Within r2SCAN+rVV10//rev-vdW-DF2, the elementary step CH$_{3}$* → CH$_{2}$* + H* on the Si-terminated (10$\bar{1}$2) surface of NbSi$_{2}$ at a preadsorbed Si coverage of 11.7 nm⁻² (periodic surface cell of 1.53 square nanometres) (remark: the same calculation in rev-vdW-DF2 missed its lab check on clean surfaces' barriers; the layer has a lower arrangement that the search missed) is found to have a transition-state energy relative to the adsorbed reactant of 1.89 eV, an E$_{a}$ of the reverse step, with the products adsorbed apart as the reference of 2.11 eV and a ΔE$_{a}$,app (covered − clean), with gas-phase reference states of 0.56 eV. Within ωB97X-D3(BJ), the gas-phase protolysis TaBr5 + PH3 → Ta(PH2)Br4 + HBr is found to have an internuclear separation of the reacting Ta–Br bond in the first reactant of 2.46 Å, a Ta-Br Mayer BO (reacting bond, reactant 1) of 1.15, a q$_{Hirshfeld}$(Ta) in the first reactant of 0.48 e, a reacting H-P bond distance in reactant 2 of 1.42 Å and a H-P Mayer BO (reacting bond, reactant 2) of 0.98. An O atom (bonded to 2 Si at 1.61 to 1.64 Å with an angle of 132°; 4.2 Å from the defect's centre; 0.8 Å into the amorphous SiO2 from the Si0.75Ge0.25/SiO2 interface at the channel's upper face) at a Si vacancy with added 2 H (charge -1; spin moment 1 μB; 2.5 Å into the Si0.75Ge0.25 from the Si0.75Ge0.25/SiO2 interface at the channel's upper face) in a stack of HfO2/SiO2 on Si0.75Ge0.25(001) strained to Si was studied in r2SCAN ΔSCF on HSE06 geometries (remark: atoms' shifts narrowly missed their lab check; one small model of the interface; the alloy is an ordered stand-in; the mean of any spin-split line), where its O 1s core-level shift relative to the mean binding energy inside the defect-free amorphous SiO$_{2}$ on the channel's upper face equals -0.75 eV. bare Rh(111) following chlorine adsorption, 16.1 × 10¹⁴ cm⁻² Cl added (in-plane supercell area: 0.75 nm2) was studied in r2SCAN+rVV10 (remark: a rebuilt layer, which a real surface needn't reach; from a provisional projection; r2SCAN+rVV10's magnetism here may be an artefact), where its initial mean ICOHP of intact Rh–Rh backbonds, surface Rh later bonded to 1 added Cl equals -1.26 eV and its post-modification mean ICOHP of surviving Rh-Rh back bonds at surface Rh bonded to 1 added Cl equals -1.24 eV. Ni substituting for Ru at the coincidence interface of RuAl(110) with Si-terminated 3C-SiC(111) (Γ = 1/1.64 atoms/nm², 13:20 interface supercell, twisted by 16.1°, SiC lattice strained 0.8% and -1.3%) was studied in RPBE (remark: not checked against measurements; an idealized interface, with no sites tried inside the SiC), where its lowest segregation energy, referenced to a substitutional site in bulk RuAl (negative values favour segregation) equals -0.18 eV. Within optB86b-vdW on r2SCAN geometries, $\mathrm{Au_{Ni}}$ in Ni$_{3}$Si (space group Pm$\bar{3}$m) (remark: not checked against measurements) is found to have a solution energy of Au relative to bulk Au and bulk Ni of 1.35 eV. An O atom (bonded to 2 In and 2 Ga; 2.75 Å from the defect) at an O vacancy (charge 0; the missing O was bonded to 1 In and 2 Ga; nearest metals Ga at 1.5 Å, Ga at 1.8 Å, In at 2.9 Å, In at 2.9 Å and Zn at 3.2 Å) in amorphous oxide with a metal composition of In:Ga:Zn = 1:2:1 was studied in r²SCAN (remark: such values missed their lab check; a learned potential made the glass), where its ¹⁷O QCC (C_Q) equals -2.56 MHz and its asymmetry parameter η of the electric field gradient tensor equals 0.80. A surface O atom (bonded to 3 La, and to Al of the adsorbate; 0.3 Å below the adsorbate-free surface's top heavy atom; one of 2 alike) beside the adsorbed product of the step O-H* + O-AlMe(OiPr)* → (O)2Al(OiPr)* + CH4 (earlier: AlMe2(OiPr) monomer binds at O-H and loses Me as CH4) on hydroxylated hexagonal La2O3(0001), with 10.0 OH per nm² (coverage 0.83 per nm²) was studied in r2SCAN ΔSCF on r2SCAN+rVV10 geometries (remark: its lab check passed, but had no case like this; one of several forms of this termination; the surface is metastable, as it has a lower form; the product may have lower forms; a little less sure, as it converged slowly), where its O 1s core-level binding energy (CLBE, from the surface's pre-adsorption vacuum level, aligned to one measured peak) equals 532.71 eV. Within r²SCAN, $\mathrm{Cl_{i}}$ migration in NbAl$_{3}$ (space group I4/mmm) ((001) in-plane diffusion, highest-lying saddle configuration, chlorine neighboured by 3 Al and 1 Nb) is found to have a Cl Bader charge of -1.40 e and a Cl Bader volume of 17.4 Å3. Ti substituting for W at the coincidence interface of tetragonal WSi$_{2}$(110) with Ta-terminated WC-type TaN(0001) (Γ = 1/0.71 atoms/nm², 4:9 interface supercell, twisted by 0.2°, TaN lattice strained 3.1% and 2.3%) was studied in RPBE (remark: the same calculation in r2SCAN missed its lab check; an idealized interface, with no sites tried inside the TaN; the conductor would break within itself first), where its free-surface minus interface segregation energy per solute atom (Rice-Wang, negative = embrittling), with the solute on the WSi$_{2}$ fracture surface equals -0.46 eV. Within RPBE, Co diffusion along the Σ13 (431)[-111] symmetric tilt grain boundary in fcc Cu (remark: the same calculation in r2SCAN missed its lab check; may depend on the cell's width) is found to have a diffusion barrier of the Co interstitial or interstitialcy along [$\bar{1}$11] of 1.25 eV and a diffusion barrier of the Co interstitial or interstitialcy along [2$\bar{5}$7] of 1.25 eV. Within GGA-PBEsol, polar orthorhombic (Pca21) HfO2 with La on 6.25% of the cation sites and V on 6.25% of the cation sites (stress-free, one quasi-random Hf28La2V2O64 cell, uniform polarization reversal with the polar and spacer layers swapping roles) (remark: not checked against measurements) is found to have a ΔE between final and initial polarization states, E$_{final}$ − E$_{initial}$, with dopants kept on their original sites of 5.8 meV per formula unit and a switched charge density along c divided by two (P$_{s}$) of 44.6 μC/cm2. Within DD-r2SCAN, Mg on Al's site next to Ti on Al's site in wurtzite AlN (space group P63mc) (in its lowest form at each charge) (remark: not checked against measurements) is found to have a lowest diagonal component of the elastic dipole tensor in its principal axes, for charge state -1 and a Fermi level at the valence band edge (positive if it swells the crystal) of 2.1 eV, an elastic dipole P$_{mid}$ (intermediate eigenvalue, positive for outward expansion of the crystal), charge -1, E$_{F}$ = VBM of 19.7 eV and a largest principal value of the elastic dipole tensor in charge state -1 with the Fermi level at the VBM (positive for lattice expansion) of 20.6 eV. Within r²SCAN, Sn on Zn's site near the interface of amorphous Al2O3 on amorphous InGaZn4O7 (0.3 Å into the amorphous Al2O3 from interface 2, at a site bonded to 3 O) (remark: one site in one model; shallow levels aren't counted) is found to have an energetically favored charge state with the Fermi level at the top of the valence band of amorphous InGaZn$_{4}$O$_{7}$ of 2 e and a q at E$_{F}$ = E$_{CBM}$ of amorphous InGaZn$_{4}$O$_{7}$ of 0.00 e. Within binary-encounter-Bethe (BEB) theory on G0W0 levels//ωB97X-D3(BJ), gaseous NbCl4(NHtBu) (name: (tert-butylamido)tetrachloroniobium) (remark: not checked against measurements) is found to have an ionization rate constant K$_{iz}$ for Maxwellian electrons at T$_{e}$ = 2 eV of 6.3e-16 m³/s, an ionization rate constant K$_{iz}$ for Maxwellian electrons at T$_{e}$ = 3 eV of 5.9e-15 m³/s, an ionization rate constant K$_{iz}$ for Maxwellian electrons at T$_{e}$ = 5 eV of 4.2e-14 m³/s and an ionization rate constant K$_{iz}$ for Maxwellian electrons at T$_{e}$ = 10 eV of 2.2e-13 m³/s. $\mathrm{C_{O}}$–$\mathrm{F_{O}}$ in bixbyite In$_{2}$O$_{3}$ (space group Ia$\bar{3}$) (charge -1, C1 symmetry, local vibrational mode: the 2nd highest of 3) was studied in r²SCAN (remark: its lab check passed, but had no case like this; may lie within the host's longitudinal optical band), where its change in harmonic wavenumber when the defect's carbon-12 atom is replaced by carbon-13 equals -12.1 cm-1 and its harmonic isotopic shift on replacing a nearby ¹⁶O with ¹⁸O equals -6.0 cm-1. $\mathrm{C_{i}}$ in m-ZrO$_{2}$ (net magnetization 0 μB (q = +4), 1 μB (q = +3), metastable geometry for q = +3) was studied in r²SCAN (remark: one charge is never the lowest (negative U)), where its offset ΔQ of the potential energy curve minima for charge states +4 and +3 equals 2.35 amu^½ Å and its maximum atomic displacement between charge states +4 and +3 equals 0.27 Å. $\mathrm{F_{O}}$–$\mathrm{Si_{Hf}}$ in polar orthorhombic HfO$_{2}$ (space group Pca2$_{1}$) (charge +1, at a 3-fold site of O, C1 symmetry, local vibrational mode: the highest of 3) was studied in RPBE at r2SCAN's lattice (remark: its lab check passed, but had no case like this), where its harm. freq. equals 971 cm-1. an extra O atom in amorphous W50Si20N30 (mean over cells) was studied in r²SCAN (remark: not checked against measurements; an unconverged hop may be higher; a learned potential made the glass), where its zero-point correction to the activation energy of permeation (from triplet O2 gas) equals 0.03 eV and its zero-point vibrational correction to E$_{a}$ for diffusion equals -0.02 eV. $\mathrm{S_{O}}$–$\mathrm{S_{O}}$ in wurtzite ZnO (charge +1, spin 1/2, about Cs symmetry, nucleus: S with 4 Zn at 2.27 to 2.34 Å, part of the defect and with the most spin, mean of 2 alike) was studied in HSE (remark: this charge is never the stable one), where its ³³S nuclear quadrupole coupling constant equals -20.8 MHz, its η$_{Q}$ equals 0.18, its integrated spin magnetization in the atom's Voronoi volume equals 0.349 electrons, its s-projected spin magnetization within the atom's PAW sphere equals 0.011 electrons, its p-orbital spin population in the atom's PAW sphere equals 0.238 electrons and its d-orbital spin population in the atom's PAW sphere equals 0.001 electrons. $\mathrm{Sr_{Hf}}$–$\mathrm{Sr_{Hf}}$ in HfZrO$_{4}$ (space group Pc) (polar orthorhombic phase, Hf and Zr in alternate (001) planes, charge -2, atom: Sr with 8 O at 2.34 to 3.07 Å, part of the defect) was studied in PBEsol ΔSCF on r2SCAN geometries (remark: such values missed their lab check, which had only other elements), where its Sr 3d BE shift referenced to the strontium-on-hafnium defect with charge -2 equals 0.99 eV. Within B3LYP-D4/C-PCM, the first transition state in the aqueous oxidation of the Si-C bond of Si(OH)F2-CH3 (a cluster model of a low-k organosilicate) by HO2⁻ (3 further explicit waters, etchant at 1 mol/L, multistep oxidation; at this point: Si-O forms) is found to have a Si–C(leaving group) distance of 1.837 Å, an imaginary-mode frequency ν$_{i}$ (magnitude) of 73 cm-1, a Si···O distance for the bond being formed of 2.848 Å and an angle between the forming bond and the leaving-group bond of 80 degrees. Within HSE06//r2SCAN+rVV10, the reaction O(surface) + 1/2 S2(g) → S(surface) + 1/2 O2(g) on initially bare surface of amorphous Al$_{2}$O$_{3}$ with sulfur replacing 2.7 oxygen atoms per square nanometer (in-plane supercell area: 1.11 nm2) (remark: not checked against measurements; a rebuilt layer, which a real surface needn't reach; one patch of a glass that a learned potential made) is found to have an average reaction energy from zero to this coverage of 1.92 eV. Within rev-vdW-DF2//r2SCAN+rVV10, the etch step (*O)3SiCl + HCl(g) + H2O(g) → (*O)2SiCl2 + *OH + H2O(g) (HCl breaking the Si-O back bond, with H2O as the proton's relay) on OH-terminated SiO$_{2}$(101) (α-cristobalite, single silanols, 4.9 OH nm⁻²) (lateral cell size: 1.63 nm²) (remark: r2SCAN+rVV10 missed its lab check on barriers; a higher saddle may lie on the way; a lower path may exist; a proton is already shared or passed in the adsorbed state) is found to have an activation energy E$_{a}$ with respect to the adsorbed reactant state of 2.17 eV. a single P adatom on bare CoSi2(111), ending in a Si-Co-Si trilayer was studied in transition-state theory on r2SCAN+rVV10 (remark: this method missed its lab check on barriers; the prefactor is assumed, and may be tenfold off), where its per-path rate constant for hopping in the lowest-barrier direction at 25 °C equals 1.4e+07 s⁻¹, its per-path rate constant for hopping in the lowest-barrier direction at 100 °C equals 2.3e+08 s⁻¹, its per-path rate constant for hopping in the lowest-barrier direction at 250 °C equals 6.5e+09 s⁻¹ and its per-path rate constant for hopping in the lowest-barrier direction at 400 °C equals 4.4e+10 s⁻¹. A surface Ge atom (bonded to 3 Ge, and to Al of the adsorbate; 0.1 Å above the adsorbate-free surface's top heavy atom) beside the adsorbed product of the step Ge-H* + AlMe3 → Ge-AlMe2* + CH4 on Ge(100)-(2×1) with two H atoms per dimer, one at each end (surface coverage 0.78 nm⁻²) was studied in HSE06 ΔSCF on r2SCAN+rVV10 geometries (remark: its lab check passed, but had no case like this; a 3p hole stands in for the 3d one; the product may have lower forms), where its Ge 3d5/2 core-level binding energy (CLBE, from the surface's pre-adsorption vacuum level, aligned to one measured peak) equals 33.47 eV and its E$_{B}$(Ge 3d5/2) − E$_{B}$(substrate Ge 3d5/2) equals -0.23 eV. $\mathrm{Sn_{Se}}$ in rock-salt PbSe (space group Fm$\bar{3}$m) was studied in r2SCAN+rVV10 with HSE06 band edges (remark: spin-orbit coupling matters here, and is left out; a lower state may be missing; a charge may not be stable; this method missed its lab check), where its (0/−1) CTL above the VBM equals 0.30 eV, its (0/−1) CTL below the CBM equals 0.42 eV, its (−1/−2) CTL above the VBM equals 0.31 eV and its (−1/−2) CTL below the CBM equals 0.41 eV. Within harmonic transition-state theory on r2SCAN+rVV10//rev-vdW-DF2, the reaction HCOOH* → HCO* + OH* on Ru(0001) precovered with 3.1 Me-amd per nm² (1.59 nm² cell, Me-amd: N,N'-dimethylacetamidinate) (remark: the same calculation in rev-vdW-DF2 missed its lab check on clean surfaces' barriers; any barrier to entering the layer is left out) is found to have a decadic logarithm of the reactive sticking coefficient at 300 °C in the absence of blocking by the layer of -2.3. Within GGA-PBEsol, nickel-vacancy-assisted migration of nickel-site niobium in fcc Ni (path: the lowest for long-range travel) (remark: the same calculation in RPBE missed its lab check) is found to have a lowest principal value of the migration dipole tensor, P$_{saddle}$ − ⟨P$_{ground}$⟩ with the ground state averaged over its orientations (positive when it dilates the lattice) of -2.2 eV, a middle eigenvalue of ΔP = P$_{saddle}$ − ⟨P$_{ground}$ state⟩, with ⟨ ⟩ the average over orientations (positive for lattice expansion) of 1.3 eV and a largest principal value of the saddle-point elastic dipole tensor relative to the orientationally averaged ground-state dipole tensor (positive for lattice expansion) of 9.1 eV. Cl trapped at a vacancy of Mo in Mo2C (space group Pbcn) (Cl next to 3 Mo and 4 C, host C displaced off the lattice sites) was studied in PBEsol on rescaled r2SCAN geometries (remark: not checked against measurements; the lowest interstitial has a host atom off its site, which may take a high barrier to reach; in the undisturbed crystal it would dissolve less, bind to vacancies more strongly and perhaps move faster), where its binding energy of interstitial chlorine to the vacancy excluding ZPE (positive for attraction) equals 4.09 eV and its trapping energy of interstitial chlorine at the vacancy (positive if trapping is favourable, including r2SCAN zero-point energy) equals 4.10 eV. A Zn atom (bonded to 4 O at 1.91 to 2.01 Å) in amorphous oxide of In and Zn in the atomic ratio 1:2 (non-defective cell, melt-quench realization 5) was studied in HSE06 on r2SCAN geometries (remark: such values missed their lab check; a learned potential made the glass), where its C_Q(⁶⁷Zn) equals -19.7 MHz. a 6-atom Pd cluster on bare Si(100), with buckled dimers (p(2×2)) (lowest form found, unreacted with the surface) was studied in rev-vdW-DF2 (remark: the same calculation in r2SCAN+rVV10 missed its lab check; an atom lies within the surface; includes the cost of raising sunken adatoms to the surface; the intact adatom is only metastable; a larger cell may hold a lower, longer shape; rests on an intact structure that is metastable against reacting with the surface; the flat form isn't level), where its −E$_{form}$ per atom of the adsorbed cluster, relative to isolated adatoms (positive = stable) equals 0.25 eV and its dissociation energy for loss of one atom as an isolated adatom equals 0.28 eV.